DFT results

Compound  Symmetry  Theory  Result
Ba3Mg2Cu2P4  P-3m1, No. 164  r2SCAN meta-GGA  u_rms,∥c(P, 298 K) 0.094 Å; u_rms of P perpendicular to c at 298 K 0.085 Å
pekovite (SrSi2B2O8)  -  r2SCAN meta-GGA  √⟨u_a²⟩ of Sr at 298 K 0.086 Å; rms displacement u_rms of Sr along [010] at T = 298 K 0.076 Å; u_rms,∥c(Sr, 298 K) 0.078 Å; √⟨u_a²⟩ of Si at 298 K 0.063 Å; rms displacement u_rms of Si along [010] at T = 298 K 0.059 Å; u_rms,∥c(Si, 298 K) 0.056 Å